crystal  case  functional  remark  result
clean (1̄11)-oriented monoclinic HfO₂ surface  surface O atom (bonded to 3 Hf, and to Zr of the adsorbate; 0.4 Å below the adsorbate-free surface's top heavy atom) beside intact adsorbed ZrCp(NMe2)3, adsorbate coverage of 0.76 per nm²  HSE06 ΔSCF on r2SCAN+rVV10 geometries  its lab check passed, but had no case like this  O 1s BE (vs. E_vac of the adsorbate-free surface, one-point calibration to experiment) 535.16 eV; EB(O 1s) − EB(substrate O 1s) -0.32 eV
(0001) face of beta-Si₃N₄ bearing 6.0 NH₂ and 6.0 NH species per square nanometre  O atom (in a molecule with no bond to the surface; bonded to C; one of 6 alike) of intact adsorbed dicobalt hexacarbonyl tert-butylacetylene, adsorbate coverage of 0.67 per nm²  HSE06 ΔSCF on r2SCAN+rVV10 geometries  its lab check passed, but had no case like this; less sure, as electrons probably drifted into a level that the hole pulls down  O 1s BE (vs. E_vac of the adsorbate-free surface, one-point calibration to experiment) 538.53 eV
bare w-ZnO(101̄0)  surface O atom (bonded to 2 Zn, and to Si of the adsorbate; 0.5 Å above the adsorbate-free surface's top heavy atom) beside the adsorbed product of the step SiH3* → SiH2* + H* (earlier: SiH3(NiPr2) dissociates at its bond to NiPr2), adsorbate coverage of 0.75 per nm²  HSE06 ΔSCF on r2SCAN+rVV10 geometries  its lab check passed, but had no case like this; the product may have lower forms  O 1s BE (vs. E_vac of the adsorbate-free surface, one-point calibration to experiment) 536.33 eV; EB(O 1s) − EB(substrate O 1s) 0.96 eV
metal–insulator–metal stack of o-Hf₀.₅Zr₀.₅O₂ and two W(001) contacts, enriched in oxygen by 6.0 atoms per nm²  O atom (bonded to 1 W at 1.94 Å and 2 Zr at 2.13 to 2.18 Å; 3.2 Å from the defect's centre; 2.0 Å into the orthorhombic Hf0.5Zr0.5O2 from the electrode's outer plane that the polarization points towards) at interstitial N (in the electrode's outer plane that the polarization points towards) in a stack  PBEsol ΔSCF on r2SCAN geometries  atoms' shifts narrowly missed their lab check; one small model of the interface; the stack has a lower, rebuilt form; atoms move off their sites; the oxide's binding energies are probably too high  Fermi-level-referenced O 1s binding energy (calibrated with one measured line) 530.95 eV
clean (100) surface of germanium with p(2×2) ordering of buckled dimers  O atom (bonded to H and C) of intact adsorbed EtCOOH, adsorbate coverage of 0.78 per nm²  HSE06 ΔSCF on r2SCAN+rVV10 geometries  less sure, as electrons probably drifted into a level that the hole pulls down  O 1s BE (vs. E_vac of the adsorbate-free surface, one-point calibration to experiment) 538.78 eV
rutile SnO₂(110) hydroxylated to 4.7 terminal OH and 4.7 bridging OH per nm²  O atom (in CHO2; bonded to C; accepting an H bond from O) of the adsorbed product of the step OH* + HCOOH → O2CH* + H2O, adsorbate coverage of 0.78 per nm²  r2SCAN ΔSCF on r2SCAN+rVV10 geometries  its lab check passed, but had no case like this; the product may have lower forms  O 1s BE (vs. E_vac of the adsorbate-free surface, one-point calibration to experiment) 537.30 eV; EB(O 1s) − EB(substrate O 1s) 1.30 eV; initial-state contribution to the O 1s core-level shift relative to the substrate peak -0.12 eV; final-state contribution to the O 1s core-level shift relative to the substrate peak 1.42 eV
Ir(111) slab with a p(2×2) array of O adatoms in threefold fcc positions (¼ monolayer)  surface O atom (bonded to H, and to Si of the adsorbate; 1.9 Å above the adsorbate-free surface's top heavy atom) beside reacted SiH3(NMe2) (split into C2H7NSi (on Ir and O), H (on Ir) and OH (with O from the slab, with no bond to the surface)), adsorbate coverage of 0.98 per nm²  r2SCAN ΔSCF on r2SCAN+rVV10 geometries  its lab check passed, but had no case like this; other products may be lower  O 1s core-level binding energy relative to EF (calibrated against one experimental peak) 531.29 eV
hydroxylated MgO(111), with 13.1 bridging OH per nm²  surface O atom (bonded to H and 3 Mg, and to Ga of the adsorbate; donating 2 H bonds to O; 0.3 Å above the adsorbate-free surface's top heavy atom) beside intact adsorbed GaMe3, coverage 1.09 per nm²  HSE06 ΔSCF on r2SCAN+rVV10 geometries  its lab check passed, but had no case like this  O 1s BE (vs. E_vac of the adsorbate-free surface, one-point calibration to experiment) 534.37 eV; EB(O 1s) − EB(substrate O 1s) 2.28 eV
clean TiN(100) surface  O atom (in OS; bonded to S, and to Ti of the surface) of reacted SOCl2 (split into OS (on Ti) and 2 × Cl (on Ti)), adsorbate coverage of 0.86 per nm²  PBEsol ΔSCF on r2SCAN+rVV10 geometries  its lab check passed, but had no case like this; other products may be lower  O 1s core-level binding energy relative to EF (calibrated against one experimental peak) 530.67 eV
non-crystalline SiO₂ carrying 4.1 fluorine atoms per nm² of surface  surface O atom (bonded to 2 Si, and to Hf of the adsorbate; 0.5 Å below the adsorbate-free surface's top heavy atom) beside intact adsorbed Hf(NEt2)4, adsorbate coverage of 0.69 per nm²  r2SCAN ΔSCF on r2SCAN+rVV10 geometries  its lab check passed, but had no case like this; one small patch, and a learned potential made the glass; the surface is metastable, as it has a lower form  O 1s BE (vs. E_vac of the adsorbate-free surface, one-point calibration to experiment) 537.99 eV; EB(O 1s) − EB(substrate O 1s) -0.81 eV; initial-state contribution to the O 1s core-level shift relative to the substrate peak -0.25 eV; final-state contribution to the O 1s core-level shift relative to the substrate peak -0.56 eV
hydroxylated monoclinic ZrO2(-111), with 4.5 bridging OH per nm²  surface O atom (bonded to 3 Zr, and to Zr of the adsorbate; 0.9 Å below the adsorbate-free surface's top heavy atom) beside the adsorbed product of the step O-H* + O-Zr(C5H5)(NMe2)2* → (O)2Zr(C5H5)(NMe2)* + HNMe2 (earlier: ZrCp(NMe2)3 binds at O-H and loses NMe2 as HNMe2), coverage 0.75 per nm²  HSE06 ΔSCF on r2SCAN+rVV10 geometries  its lab check passed, but had no case like this; the product may have lower forms  O 1s BE (vs. E_vac of the adsorbate-free surface, one-point calibration to experiment) 534.35 eV; EB(O 1s) − EB(substrate O 1s) -0.28 eV
amorphous InGaZnO4 with 6.9 OH per nm²  surface O atom (bonded to H and Ga, and to In of the adsorbate; donating an H bond to O; 1.5 Å below the adsorbate-free surface's top heavy atom) beside intact adsorbed In(NMe2)3, coverage 0.86 per nm²  r2SCAN ΔSCF on r2SCAN+rVV10 geometries  its lab check passed, but had no case like this; one small patch, and a learned potential made the glass; the surface is metastable, as it has a lower form  O 1s BE (vs. E_vac of the adsorbate-free surface, one-point calibration to experiment) 536.15 eV; EB(O 1s) − EB(substrate O 1s) 1.60 eV; initial-state contribution to the O 1s core-level shift relative to the substrate peak 0.69 eV; final-state contribution to the O 1s core-level shift relative to the substrate peak 0.91 eV
TaN(001)/a-Al₂O₃/TaN(001) (+4.8 O/nm²)  O atom (bonded to 3 Al at 1.77 to 2.11 Å; 2.1 Å from the defect's centre; 3.4 Å into the amorphous Al2O3 from the electrode's outer plane) at an O vacancy (2.0 Å into the amorphous Al2O3 from the electrode's outer plane) in a stack  PBEsol ΔSCF on r2SCAN geometries  atoms' shifts narrowly missed their lab check; one small model of the interface; the stack has a lower, rebuilt form; includes a wider rearrangement of the stack; the oxide's binding energies are probably too high  Fermi-level-referenced O 1s binding energy (calibrated with one measured line) 531.98 eV
clean Co(0001)  O atom (bonded to Mo, and to 3 Co of the surface) of intact adsorbed MoOCl4, adsorbate coverage of 1.19 per nm²  RPBE ΔSCF on r2SCAN+rVV10 geometries  its lab check passed, but had no case like this; at best metastable, as a reacted form is lower  O 1s core-level binding energy relative to EF (calibrated against one experimental peak) 530.65 eV
surface-hydroxylated (0001) α-Al₂O₃ (areal density of bridging OH = 15.3 nm⁻²)  O atom (bonded to C and Zr; one of 4 alike) of intact adsorbed Zr(OMe)4, adsorbate coverage of 0.73 per nm²  PBEsol ΔSCF on r2SCAN+rVV10 geometries  its lab check passed, but had no case like this  O 1s BE (vs. E_vac of the adsorbate-free surface, one-point calibration to experiment) 534.97 eV; EB(O 1s) − EB(substrate O 1s) 0.63 eV
hydroxyl-covered hexagonal La₂O₃(0001) bearing 10.0 OH groups per square nanometer  O atom (in CHO2; bonded to C, and to La of the surface; accepting an H bond from O) of the adsorbed product of the step OH* + HCOOH → O2CH* + H2O, adsorbate coverage of 0.83 per nm²  r2SCAN ΔSCF on r2SCAN+rVV10 geometries  its lab check passed, but had no case like this; one of several forms of this termination; the surface is metastable, as it has a lower form; the product may have lower forms; a little less sure, as it converged slowly  O 1s BE (vs. E_vac of the adsorbate-free surface, one-point calibration to experiment) 535.90 eV
Ru(0001)/a-SiO₂/Ru(0001) MIM structure with 1.1 added oxygen atoms per nm²  O atom (bonded to 1 Si at 1.66 Å, 1 Al at 1.88 Å and 1 Ru at 2.20 Å; bonded to the added Al; 1.6 Å into the amorphous SiO2 from the electrode's outer plane) at Al on Ru's site (in the electrode's outer plane) in a stack  LAK ΔSCF on r2SCAN geometries  atoms' shifts narrowly missed their lab check; one small model of the interface; the oxide's binding energies are probably too high  Fermi-level-referenced O 1s binding energy (calibrated with one measured line) 530.77 eV
amorphous Ta₂O₅ with 4.7 OH groups/nm²  surface O atom (bonded to 2 Ta, and to Mo of the adsorbate; 2.9 Å below the adsorbate-free surface's top heavy atom) beside intact adsorbed MoO2Cl2, adsorbate coverage of 0.79 per nm²  HSE06 ΔSCF on r2SCAN+rVV10 geometries  its lab check passed, but had no case like this; one small patch, and a learned potential made the glass; the surface is metastable, as it has a lower form  O 1s BE (vs. E_vac of the adsorbate-free surface, one-point calibration to experiment) 535.47 eV; EB(O 1s) − EB(substrate O 1s) 0.16 eV
clean Cu(111)  O atom (bonded to C and Hf, and to Cu of the surface; one of 2 alike) of intact adsorbed Hf(OtBu)4, adsorbate coverage of 0.67 per nm²  PBEsol ΔSCF on r2SCAN+rVV10 geometries  its lab check passed, but had no case like this  O 1s core-level binding energy relative to EF (calibrated against one experimental peak) 530.78 eV
orthorhombic Hf0.5Zr0.5O2 between TiN(111) electrodes with 5.6 more O per nm²  O atom (bonded to 2 Ti at 2.22 to 2.26 Å, 2 Hf at 2.26 Å and 1 La at 2.44 Å; bonded to the added La; 1.6 Å into the orthorhombic Hf0.5Zr0.5O2 from the electrode's outer plane that the polarization points towards) at La on Ti's site (0.3 Å outside the electrode's outer plane that the polarization points towards) in a stack  PBEsol ΔSCF on r2SCAN geometries  atoms' shifts narrowly missed their lab check; one small model of the interface; the oxide has a head-to-head domain wall; the oxide's binding energies are probably too high  Fermi-level-referenced O 1s binding energy (calibrated with one measured line) 531.19 eV
hydroxylated β-Ga₂O₃(010) surface with 5.8 terminal and 5.8 bridging OH groups per nm²  surface O atom (bonded to 2 Ga, and to Al of the adsorbate; 1.8 Å below the adsorbate-free surface's top heavy atom) beside the adsorbed product of the step O-H* + AlCl3 → O-AlCl2* + HCl, adsorbate coverage of 0.73 per nm²  HSE06 ΔSCF on r2SCAN+rVV10 geometries  its lab check passed, but had no case like this; the product may have lower forms  O 1s BE (vs. E_vac of the adsorbate-free surface, one-point calibration to experiment) 535.74 eV; EB(O 1s) − EB(substrate O 1s) -0.02 eV
AlN(0001) with OH (θ = 3/4) and H₂O (θ = 1/4) coadsorbed on separate top-layer Al atoms  surface O atom (bonded to 2 H and Al; donating 2 H bonds to O; level with the adsorbate-free surface's top heavy atom; O-Al 1.79 Å) beside reacted acetic acid (split into C2H3O2 (on Al) and H (on O)), adsorbate coverage of 1.00 per nm²  HSE06 ΔSCF on r2SCAN+rVV10 geometries  its lab check passed, but had no case like this; the slab has an unscreened polarization field; the surface is metastable, as it has a lower form; the slab's own field lowers the top's lines by roughly 0.55 eV against the substrate's; other products may be lower  O 1s BE (vs. E_vac of the adsorbate-free surface, one-point calibration to experiment) 537.11 eV
Si₀.₅Ge₀.₅(100) with OH and H coadsorbed at the Si and Ge sites, respectively, of every dimer, on alternate sides of the row  surface O atom (bonded to Si, and to W of the adsorbate; 0.1 Å below the adsorbate-free surface's top heavy atom) beside the adsorbed product of the step O-H* + WF6 → O-WF5* + HF, adsorbate coverage of 0.82 per nm²  r2SCAN ΔSCF on r2SCAN+rVV10 geometries  its lab check passed, but had no case like this; one random arrangement of the alloy; the product may have lower forms; less sure, as electrons probably drifted into a level that the hole pulls down  O 1s BE (vs. E_vac of the adsorbate-free surface, one-point calibration to experiment) 536.43 eV
hydroxylated bixbyite In₂O₃(111) surface with 3.4 bridging OH groups per nm²  surface O atom (bonded to In, and to Ta of the adsorbate; 0.3 Å above the adsorbate-free surface's top heavy atom) beside the adsorbed product of the step O-H* + Ta(NMe2)5 → O-Ta(NMe2)4* + HNMe2, adsorbate coverage of 0.56 per nm²  r2SCAN ΔSCF on r2SCAN+rVV10 geometries  its lab check passed, but had no case like this; the product may have lower forms  O 1s BE (vs. E_vac of the adsorbate-free surface, one-point calibration to experiment) 534.45 eV; EB(O 1s) − EB(substrate O 1s) 0.58 eV; initial-state contribution to the O 1s core-level shift relative to the substrate peak 0.40 eV; final-state contribution to the O 1s core-level shift relative to the substrate peak 0.18 eV